Calculated properties

r²SCAN gives kutnahorite (CaMnC$_{2}$O$_{6}$) a formation energy of -2.09 eV per atom.

r²SCAN gives monoclinic Ag$_{3}$F$_{8}$ (P2$_{1}$/c) a formation energy of -1.22 eV per atom.

r²SCAN+rVV10 predicts that monoclinic Ge$_{2}$RuI$_{6}$ (C2/m) has a formation energy of -0.24 eV per atom.

r²SCAN gives RhPdAs (Pnma) a formation energy of -0.49 eV per atom.